Computed values

compound; space group; case; method; CO adsorption energy (r2SCAN) [eV]
Zr16Cd5Ga5N8; R3m; (0001) surface plane, slab: large; r2SCAN meta-GGA; -0.34
perovskite SrVO3; -; (001) surface plane, slab: large; r2SCAN meta-GGA; -0.86